Computed values

With rev-vdW-DF2, we obtain for W(110) with adsorbed AlCl a shortest bond from adsorbate Al to surface W of 2.63 Å and a Al-Cl bond length within the adsorbate of 2.11 Å.